PBE0-D3(BJ) run on gas-phase reaction Sr(guan)2 → Sr(guan) + guan, guan: N,N'-diisopropyl-2-dimethylamidoguanidinato (remark: not checked against measurements) finished: bond dissociation energy at 298 K (as an enthalpy) = 378.7 kJ mol⁻¹, ΔS of reaction at T = 298 K and p = 1 bar = 218 J/(mol K)
ωB97M-V//r²SCAN+rVV10 run on Hf(NMe2)4 adsorbed on amorphous Si3N4 with 4.3 NH2 and 4.3 NH per nm², coverage 0.86 per nm², intact (remark: not checked against measurements; one small patch, and a learned potential made the glass; the surface is metastable, as it has a lower form; a bond of the surface opens) finished: binding energy to the surface (negative if bound) = -1.74 eV
B2GP-PLYP-D3(BJ)//ωB97X-D3(BJ) run on gas-phase dissociative ionization e⁻ + NiCp2 → NiCp + Cp⁺ + 2 e⁻ (remark: not checked against measurements) finished: reaction threshold energy from thermochemistry at 0 K = 11.20 eV
ωB97M-V//ωB97X-D3(BJ) run on gas-phase dissociative ionization e⁻ + AsCl2(OtBu) → AsCl(OtBu) + Cl⁺ + 2 e⁻ (remark: not checked against measurements) finished: reaction threshold energy from thermochemistry at 0 K = 16.30 eV
r²SCAN+rVV10 run on hydroxylated rutile SnO2(110), with 4.7 terminal OH and 4.7 bridging OH per nm², reaction O-H* + O-InMe2* → (O)2InMe* + CH4 (later ligand exchange; following O-H* + InMe3 → O-InMe2* + CH4; the grafted In is bonded to one O and one OH of the surface), 1.29 nm² cell (remark: sensitive to the slab's thickness) finished: interatomic distance of the newly created In-O bond in the reaction product = 2.30 Å
r²SCAN+rVV10 run on 5-atom Pt cluster on bare distorted cubic TaN(100), lowest form found, unreacted with the surface (remark: this method missed its lab check; rests on an intact structure that is metastable against reacting with the surface; the slab's magnetism may be an artefact; a soft, vacancy-free slab, unlike the real crystal) finished: dissociation energy into adsorbed 3-atom and 2-atom clusters = 1.25 eV
scalar-relativistic r²SCAN run on isolated Sc⁰–Ru⁰ atom pair, lowest electronic state found, the interaction energy over the bare nuclei's repulsion (remark: not checked against measurements) finished: V(r)/[Z₁Z₂e²/(4πε₀r)] at a separation of 1.2 Å = 0.00299, V(r)/[Z₁Z₂e²/(4πε₀r)] at a separation of 1.3 Å = 0.00168, V(r)/[Z₁Z₂e²/(4πε₀r)] at a separation of 1.4 Å = 0.000774, V(r)/[Z₁Z₂e²/(4πε₀r)] at a separation of 1.5 Å = 0.000176, V(r)/[Z₁Z₂e²/(4πε₀r)] at a separation of 1.6 Å = -0.000197, V(r)/[Z₁Z₂e²/(4πε₀r)] at a separation of 1.8 Å = -0.000514
r²SCAN-D4/SMD//B3LYP-D4 with no outer waters and a literature proton hydration energy run on the aqueous half-reaction [Cu(C2H3N3)(H2O)5]²⁺ + e⁻ ⇌ [Cu(C2H3N3)(H2O)2]⁺ + 3 H2O, ligand, in any protonation state: 1,2,4-triazole (remark: the same calculation in ωB97M-V/SMD missed its lab check; the method's mean absolute error on like measurements is 0.26 V) finished: standard half-cell reduction potential versus SHE = 0.46 V